Formula  Space group  Theory  Formation energy from the elements [eV atom⁻¹]
potassium lead tribromide  R3c  r2SCAN+rVV10  -1.40
CaNiSn2  Cmcm  DFT (r2SCAN)  -0.48
Ba3Ag2Ga4  C2/m  DFT (r2SCAN)  -0.37
Sr2Ir3Al9  Cmcm  DFT (r2SCAN)  -0.74
Sc5Rh4Al  P4/mmm  DFT (r2SCAN)  -0.95
BaSrTaN3  C2/c  DFT (r2SCAN)  -1.28
Gd5As2O10Br  C2/m  DFT (r2SCAN)  -3.04
Y2MgF8  C2/m  DFT (r2SCAN)  -4.27
BaGeSe3  Cmce  r2SCAN+rVV10  -1.18
LiAmO2  Pnma  DFT (r2SCAN)  -2.71
Mn2Rh3Pt3  Pmmm  DFT (r2SCAN)  -0.40
Sr2AuIn3  Cm  DFT (r2SCAN)  -0.66
BaRh6Ga12  R-3m  DFT (r2SCAN)  -0.61
Sc2IrAl3  P63/mmc  DFT (r2SCAN)  -0.87
C5H5AgN2O2  P21/c  r2SCAN+rVV10  -0.26
Hf2ON2  P1  DFT (r2SCAN)  -2.40
Cs2Hg2MnCl4  I4/mmm  r2SCAN+rVV10  -1.56
Sc4CoIr2Zn  R-3m  DFT (r2SCAN)  -0.77
AgPd3Te6  R3  r2SCAN+rVV10  -0.21
RhGaGe  F-43m  DFT (r2SCAN)  -0.37
TlAcSn2Cl8  P-1  r2SCAN+rVV10  -1.75
Nb4ZnSnC2  P-6m2  DFT (r2SCAN)  -0.44
Cs3Ag2I7  I4/mmm  r2SCAN+rVV10  -1.00
Tb2MnGa6  Fm-3m  DFT (r2SCAN)  -0.60
Fe8Zn  I4/mmm  DFT (r2SCAN)  0.01
C20H14I2N4O2  P-1  r2SCAN+rVV10  0.07
La2LuRhO6  P21/c  DFT (r2SCAN)  -3.07
TiPtP  Pnma  DFT (r2SCAN)  -0.99
Cs2RbGaSb2  Ibam  r2SCAN+rVV10  -0.56
Li2TlScI6  R3  r2SCAN+rVV10  -1.22
BaNpHfO6  P-31c  r2SCAN+U  -3.36
Zn2MnSe3  Cc  DFT (r2SCAN)  -0.87